Calculated properties

Y2MgTe4 (Fd-3m), for T = 300 K by r2SCAN+rVV10 → lattice thermal conductivity 3.4 W/(m K), isotopically pure lattice thermal conductivity 3.5 W/(m K), lattice thermal conductivity in 100 nm grains 1.8 W/(m K), lattice thermal diffusivity 3.0 mm²/s, isochoric heat capacity 1.15 MJ/(m³ K), heat capacity weighted anharmonic linewidth percent of frequency 1.2